Calculated properties

## Li4CaCdO4 (space group P-3m1)
hybrid DFT (HSE06) results
calculated band gap: 4.26 eV

## Zr3Pd3Ga2Sb (space group P3m1)
DFT (r2SCAN) results
net magnetic moment: 0.00 μB per atom

## AlMo3Se3 (space group P63/m)
DFT (r2SCAN) results
volume: 21.1 Å³ per atom

## LuPuO4 (space group P4/mmm)
DFT (r2SCAN) results
remark: the magnetic order is undecided
net magnetic moment: 0.50 μB per atom

## lanthanum oxyiodide (space group P4/nmm)
r2SCAN+D3 results
formation energy: -3.10 eV per atom

## Cr3Mn2Rh (space group P4/mmm)
DFT (r2SCAN) results
net magnetic moment: 0.83 μB per atom

## NaBiCu2O4 (space group Imm2)
DFT (r2SCAN) results
largest atomic moment: 0.49 μB
magnetisation: 0.00 T
lead of parallel spins over the best other order: -66 meV per magnetic atom

## orthorhombic YTiO3
r2SCAN+U results
density: 5.28 g/cm³
energy above competing phases: -42 meV/atom

## Li7Sn2 (space group Cmmm)
DFT (r2SCAN) results
density: 2.98 g/cm³
energy above competing phases: 3 meV/atom
cohesive energy: 2.36 eV/atom
states at Fermi level: 0.14 per eV per atom
measured: density 2.99 g/cm³ (Ge2Li7 type)

## lithium orthovanadate (space group P-43m)
DFT (r2SCAN) results
net magnetic moment: 0.00 μB per atom

## CsCeNb2O7 (space group P4/mmm)
DFT (r2SCAN) results
net magnetic moment: 0.00 μB per atom

## LaZnSn (space group P63/mmc)
DFT (r2SCAN) results
formation energy: -0.72 eV per atom

## LiCaScF6 (space group P-31c)
DFT (r2SCAN) results
density: 2.95 g/cm³
energy above competing phases: 18 meV/atom
cohesive energy: 5.44 eV/atom

## Cs2SrV4O12 (space group P4/mmm)
DFT (PBE) results
net magnetic moment: 0.00 μB per atom

## Li2NpN2 (space group P-3m1)
DFT (r2SCAN) results
shear modulus: 77.6 GPa
Young's modulus: 192 GPa

## BaMnN2 (space group Cmce)
PBEsol+DMFT at 600 K results
magnetic ions' share of the states at the poorer edge of the gap by DMFT, taken as 0 if there is no gap or a wide band sets it: 0.0 %

## KLi2CuO2 (space group I4mm)
DFT (r2SCAN) results
density: 3.16 g/cm³
energy above competing phases: 118 meV/atom
cohesive energy: 3.68 eV/atom

## Ni2MnO3 (space group P-3m1)
r2SCAN+U results
calculated least direct gap: 2.80 eV

## InCrF3 (space group P4/mmm)
r2SCAN+U results
net magnetic moment: 0.00 μB per atom

## CoWI5 (space group C2/m)
r2SCAN+U+rVV10 results
calculated least direct gap: 2.14 eV

## AuSbTe (space group P-3m1)
r2SCAN+rVV10 results
shear modulus: 30 GPa
Young's modulus: 78 GPa

## lithium monosilicide (space group P4/mmm)
DFT (r2SCAN) results
calculated band gap: 0.00 eV

## Rb3VO(CO3)(O2)2 (space group Cm)
r2SCAN+rVV10 results
volume: 16.1 Å³ per atom

## MgMnPt (space group Pnma)
DFT (r2SCAN) results
density: 9.45 g/cm³
cohesive energy: 4.14 eV/atom
states at Fermi level: 0.434 per eV per atom

## YInN2 (space group R-3m)
hybrid DFT (HSE06) results
calculated least direct gap: 2.95 eV

## BiInTe2 (space group R-3m)
r2SCAN+rVV10 results
density: 7.33 g/cm³
cohesive energy: 2.84 eV/atom
states at Fermi level: 0.03 per eV per atom

## ScAl3O6 (space group R3)
hybrid DFT (HSE06) results
calculated least direct gap: 7.27 eV
density: 4.01 g/cm³
energy above competing phases: 56 meV/atom

## InTe2 (space group P-3m1)
r2SCAN+rVV10 results
formation energy: -0.24 eV per atom

## LaBN2 (space group Cmce)
DFT (PBE) results
density: 6.59 g/cm³
energy above competing phases: 273 meV/atom
cohesive energy: 6.34 eV/atom

## chalcopyrite copper aluminum diselenide
r2SCAN+rVV10 results
density: 4.83 g/cm³
energy above competing phases: -35 meV/atom
cohesive energy: 4.06 eV/atom
measured: density 4.7 g/cm³ (chalcopyrite)

## ErReSi (space group Cmcm)
DFT (r2SCAN) results
formation energy: -0.55 eV per atom

## W2MnB2 (space group P4/mbm)
DFT (PBEsol) results
net magnetic moment: 0.00 μB per atom